{"formula": "amorphous In-Ga-O with In:Ga = 1:5", "case": "Ga atom (bonded to 5 O at 1.91 to 1.98 Å), undefected host, quenched structure no. 1", "xc": "r2SCAN with semicore states", "remark": "such values missed their lab check; a learned potential made the glass", "⁷¹Ga quadrupole coupling constant (C_Q) [MHz]": 16.6}
{"formula": "a-InGaZnO4 obtained at a quenching rate of 3 K ps⁻¹", "case": "Ga atom (bonded to 4 O; 3.69 Å from the defect) at an O vacancy (charge 0; the missing O was bonded to 1 In, 1 Ga and 2 Zn; nearest metals Ga at 1.7 Å, Zn at 1.7 Å, In at 2.6 Å, Zn at 2.8 Å and Ga at 3.7 Å)", "xc": "HSE06 on r2SCAN geometries", "remark": "such values missed their lab check; a learned potential made the glass", "⁷¹Ga quadrupole coupling constant (C_Q) [MHz]": 5.7}
{"formula": "In-Ga-Zn oxide (amorphous, 1:1:2 metal atomic ratio)", "case": "Ga atom (bonded to 4 O at 1.82 to 1.91 Å), undefected host, quenched structure no. 2", "xc": "LAK on r2SCAN geometries", "remark": "such values missed their lab check; a learned potential made the glass; the sign means little, as η is near 1", "⁷¹Ga quadrupole coupling constant (C_Q) [MHz]": -12.8}
{"formula": "amorphous Ga-Zn-O with Ga:Zn = 2:1", "case": "Ga atom (bonded to 5 O; to 4 O without the defect; 3.04 Å from the defect) at interstitial H (charge -1; as a hydroxyl; nearest metals Ga at 2.5 Å, Ga at 2.5 Å, Zn at 2.9 Å, Ga at 3.0 Å and Ga at 3.2 Å)", "xc": "r²SCAN", "remark": "such values missed their lab check; a learned potential made the glass; metals trap two of the electrons, and in HSE06 such forms are almost never as stable as charge +1; includes a lasting rearrangement of the glass; the sign means little, as η is near 1", "⁷¹Ga quadrupole coupling constant (C_Q) [MHz]": -24.2, "asymmetry parameter η of the electric field gradient tensor": 0.95}
{"formula": "In-Ga-Zn oxide (amorphous, 2:2:1 metal atomic ratio)", "case": "Ga atom (bonded to 4 O at 1.82 to 1.89 Å) (the higher in coupling of 2 such), undefected host, quenched structure no. 1", "xc": "r2SCAN with semicore states", "remark": "such values missed their lab check; a learned potential made the glass", "⁷¹Ga quadrupole coupling constant (C_Q) [MHz]": 10.1}
{"formula": "In-Ga-Zn oxide (amorphous, 3:1:1 metal atomic ratio)", "case": "Ga atom (bonded to 4 O; 3.23 Å from the defect) at interstitial H (charge -1; as H on metal; nearest metals In at 1.9 Å, In at 1.9 Å, Ga at 2.7 Å, Zn at 3.0 Å and Zn at 3.0 Å)", "xc": "r²SCAN", "remark": "such values missed their lab check; a learned potential made the glass; usually not the lowest form at this charge; includes a lasting rearrangement of the glass", "⁷¹Ga quadrupole coupling constant (C_Q) [MHz]": -19.5, "asymmetry parameter η of the electric field gradient tensor": 0.18}
{"formula": "In-Ga-Zn oxide (amorphous, 2:1:2 metal atomic ratio)", "case": "Ga atom (bonded to 4 O at 1.81 to 1.95 Å), undefected host, quenched structure no. 4", "xc": "HSE06 on r2SCAN geometries", "remark": "such values missed their lab check; a learned potential made the glass", "⁷¹Ga quadrupole coupling constant (C_Q) [MHz]": 22.5}
{"formula": "amorphous In-Ga-O with In:Ga = 1:1", "case": "Ga atom (bonded to 4 O; 3.97 Å from the defect) at an O vacancy holding two H (charge 0; as two H on metals; the missing O was bonded to 1 In and 2 Ga; nearest metals Ga at 1.9 Å, Ga at 2.0 Å, In at 2.2 Å, In at 3.2 Å and Ga at 3.2 Å)", "xc": "r²SCAN", "remark": "such values missed their lab check; a learned potential made the glass; the sign means little, as η is near 1", "⁷¹Ga quadrupole coupling constant (C_Q) [MHz]": 28.4, "asymmetry parameter η of the electric field gradient tensor": 0.90}
{"formula": "amorphous In-Ga-Zn oxide (In:Ga:Zn = 1:3:2)", "case": "Ga atom (bonded to 3 O and 1 H; to 4 O without the defect; 1.73 Å from the defect) at an O vacancy holding one H (charge +1; as H on metal; the missing O was bonded to 3 Ga; nearest metals Ga at 1.7 Å, Ga at 2.0 Å, Ga at 2.2 Å, Ga at 3.5 Å and Ga at 3.5 Å)", "xc": "r²SCAN", "remark": "such values missed their lab check; a learned potential made the glass", "⁷¹Ga quadrupole coupling constant (C_Q) [MHz]": 37.0, "asymmetry parameter η of the electric field gradient tensor": 0.75}
{"formula": "In-Ga-Zn oxide (amorphous, 3:2:1 metal atomic ratio)", "case": "Ga atom (bonded to 5 O at 1.88 to 2.16 Å), undefected host, quenched structure no. 1", "xc": "r2SCAN with semicore states", "remark": "such values missed their lab check; a learned potential made the glass", "⁷¹Ga quadrupole coupling constant (C_Q) [MHz]": -15.3}
{"formula": "amorphous Ga-Zn oxide (Ga:Zn = 5:1)", "case": "Ga atom (bonded to 4 O at 1.84 to 1.94 Å), defect-free, quenched sample 2", "xc": "r²SCAN", "remark": "such values missed their lab check; a learned potential made the glass", "⁷¹Ga quadrupole coupling constant (C_Q) [MHz]": 18.5, "asymmetry parameter η of the electric field gradient tensor": 0.32}
{"formula": "In-Ga-Zn oxide (amorphous, 1:1:4 metal atomic ratio)", "case": "Ga atom (bonded to 4 O; 3.54 Å from the defect) at an O vacancy holding one H (charge -1; as H on metal; the missing O was bonded to 1 In and 3 Zn; nearest metals Zn at 1.6 Å, Zn at 1.8 Å, In at 2.0 Å, Zn at 2.1 Å and Zn at 3.5 Å)", "xc": "LAK on r2SCAN geometries", "remark": "such values missed their lab check; a learned potential made the glass; it may ionize in a larger cell; metals trap two of the electrons, and in HSE06 such forms are almost never as stable as charge +1", "⁷¹Ga quadrupole coupling constant (C_Q) [MHz]": 10.4}
{"formula": "In-Ga-Zn oxide (amorphous, 2:1:1 metal atomic ratio)", "case": "Ga atom (bonded to 4 O; 2.64 Å from the defect) at interstitial H (charge -1; as a hydroxyl; nearest metals In at 2.6 Å, In at 2.6 Å, Ga at 2.6 Å, In at 3.0 Å and In at 3.1 Å)", "xc": "r²SCAN", "remark": "such values missed their lab check; a learned potential made the glass; it may ionize in a larger cell; metals trap two of the electrons, and in HSE06 such forms are almost never as stable as charge +1; includes a lasting rearrangement of the glass", "⁷¹Ga quadrupole coupling constant (C_Q) [MHz]": -11.3, "asymmetry parameter η of the electric field gradient tensor": 0.82}
{"formula": "In-Ga-Zn oxide (amorphous, 2:1:3 metal atomic ratio)", "case": "Ga atom (bonded to 4 O; 3.72 Å from the defect) at an O vacancy holding one H (charge +1; as H on metal; the missing O was bonded to 2 In, 1 Ga and 1 Zn; nearest metals In at 2.1 Å, In at 2.3 Å, Ga at 2.3 Å, Zn at 3.0 Å and Zn at 3.4 Å)", "xc": "r²SCAN", "remark": "such values missed their lab check; a learned potential made the glass", "⁷¹Ga quadrupole coupling constant (C_Q) [MHz]": -19.5, "asymmetry parameter η of the electric field gradient tensor": 0.20}
{"formula": "In-Ga-Zn oxide (amorphous, 1:3:6 metal atomic ratio)", "case": "Ga atom (bonded to 4 O; 3.67 Å from the defect) at an O vacancy (charge +2; the missing O was bonded to 1 Ga and 2 Zn; nearest metals Ga at 1.8 Å, Zn at 2.6 Å, Zn at 3.0 Å, Zn at 3.3 Å and Zn at 3.5 Å)", "xc": "LAK on r2SCAN geometries", "remark": "such values missed their lab check; a learned potential made the glass; includes a lasting rearrangement of the glass", "⁷¹Ga quadrupole coupling constant (C_Q) [MHz]": -11.1}
{"formula": "amorphous-phase Ga2O3", "case": "Ga atom (bonded to 5 O at 1.82 to 2.10 Å), undefected host, quenched structure no. 2", "xc": "HSE06 on r2SCAN geometries", "remark": "such values missed their lab check; a learned potential made the glass", "⁷¹Ga quadrupole coupling constant (C_Q) [MHz]": 15.3}